Calculated properties

crystal & system & theory & remark & k_ion (Maxwellian electrons, kBT = 2 eV) [m³/s] & k_ion (Maxwellian electrons, kBT = 3 eV) [m³/s] & k_ion (Maxwellian electrons, kBT = 5 eV) [m³/s] & k_ion (Maxwellian electrons, kBT = 10 eV) [m³/s] \\
\hline
gaseous BMe2(NMe3) & name: dimethyl(trimethylamine)boron & binary-encounter-Bethe (BEB) theory on Hartree-Fock orbitals with an ωB97M-V threshold & not checked against measurements & 2.8e-15 & 9.7e-15 & 3.7e-14 & 1.5e-13 \\